First-principles data

At the r²SCAN level, MgLuAlO4 in Imma (+2% uniaxial strain along [010]) shows a volume of 12 A^3/atom.
According to PET-MAD-S 1.6 (machine-learned potential), orthorhombic ordered Sn<sub>0.25</sub>Si<sub>0.75</sub>O<sub>2</sub> in Cmmm has a volume of 9 A^3/atom.